First-principles data

At the revPBE level, NaBH4 [P42/nmc] shows an isotropic shear modulus of 7.11 GPa, an isotropic Young's modulus of 18.4 GPa and an isotropic Poisson's ratio of 0.295. According to PBE, Cs2HfF6 [No. 164] has an energy of formation of -3.44 eV/atom. At the rVV10 level, TiBe12 [No. 139] shows an elastic constant C33 of 312 GPa, an elastic constant C44 of 129 GPa and an elastic constant C66 of 119 GPa. At the BEEF-vdW level, rhombohedral Bi2Se3 shows an energy of formation of -0.39 eV/atom. Measurements on it find a formation enthalpy of -145.5 kJ/mol (298.15 K). At the vdW-DF2 level, rock-salt EuO shows a lattice constant a of 5.182 Å. Experimentally, EuO (Fm-3m) has a = 5.14 Å (fcc). At the r2SCAN0 level, alunite (KAl3(SO4)2(OH)6) shows an elastic constant C33 of 70.9 GPa, an elastic constant C44 of 45.2 GPa and an elastic constant C66 of 74.3 GPa. According to B3LYP, rock-salt RbI has a lattice constant a of 7.574 Å. When it is measured, a = 7.341 Å (rock-salt). At the r2SCAN+D4 level, monoclinic Ga2S3 (remark: the highest polar mode's) shows a TO phonon at Γ of 408 cm⁻¹. As measured, Ga2S3 (γ, F-43m) has a zone-centre TO phonon of 9.45 THz (298 K, infrared reflectivity).